compound	symmetry	system	method	result
rhombohedral TiHfCN	R3m, no. 160	$\mathrm{O_{i}}^{×}$ center, 28-atom cell	r2SCAN	density of states within about 0.4 eV of the Fermi level 0.232 states/eV per atom
monoclinic ordered Hf$_{0.5}$Zr$_{0.5}$AlN$_{2}$	P2/m, no. 10	-	PBE	density of states within about 0.4 eV of the Fermi level 0.235 states/eV per atom; energy of mixing from ZrAlN2 and HfAlN2 in the P-3m1 structure -2.079 meV/atom
B2 FeTi	-	-	PBE	density of states within about 0.4 eV of the Fermi level 0.365 states/eV per atom
Si2CGe	Pmn21	-	GFN1-xTB (tight binding)	density of states within about 0.4 eV of the Fermi level 0.064 states/eV per atom
monoclinic ordered Mg$_{3}$Sb$_{0.5}$PAs$_{0.5}$	C2/m, no. 12	-	PBEsol	density of states within about 0.4 eV of the Fermi level 0.129 states/eV per atom
tetragonal ordered Al$_{0.75}$In$_{0.25}$	I4/mmm, no. 139	$\mathrm{Pb_{Al}}$ center (site 2 of 2), 1 in 24	PBE	density of states within about 0.4 eV of the Fermi level 0.445 states/eV per atom
hexagonal NbSSe	P$\bar{6}$m2, no. 187	$\mathrm{V_{Nb}}^{×}$ center (next to 6 Se), 24-atom cell	GFN1-xTB (tight binding)	density of states within about 0.4 eV of the Fermi level 0.973 states/eV per atom
cubic ZrTa$_{3}$C$_{4}$	Pm$\bar{3}$m, no. 221	-	LAK	density of states within about 0.4 eV of the Fermi level 0.276 states/eV per atom
orthorhombic ordered Hf$_{0.75}$Zr$_{0.25}$	Pmm2, no. 25	-	PBE	density of states within about 0.4 eV of the Fermi level 0.883 states/eV per atom
δ-MoN	P6$_{3}$mc, no. 186	$\mathrm{S_{N}}$ center (site 2 of 2), 12.5% S	PBEsol	density of states within about 0.4 eV of the Fermi level 0.436 states/eV per atom
WMo2C3	P-6m2	Nb substituting for Mo, 25% Nb	LDA (VWN)	density of states within about 0.4 eV of the Fermi level 0.304 states/eV per atom
monoclinic PdNi$_{5}$Al$_{6}$	C2/m, no. 12	-	LDA	density of states within about 0.4 eV of the Fermi level 0.401 states/eV per atom